Crystal	Space group	Theory	Result	measured
orthorhombic MnHf3N(130) surface	#63	r²SCAN	E_vac − EF 4.03 eV	-
Eu2GaSi	Amm2	r2SCAN+rVV10	elastic shear modulus 32 GPa; Young's modulus E 78 GPa	-
cubic Sn2Er2O7	#227	r²SCAN	crystallographic density Dx 8.25 g/cm³; energy above the convex hull of competing phases -47 meV atom⁻¹	-
monoclinic As2SeS2	#14	HSE06	calculated bandgap energy 2.47 eV	As2SeS2 (amorphous): optical gap 1.79 eV (298 K, glass; edge at 15% transmission, 0.178 cm thick (absorption about 8 cm-1), optical transmission)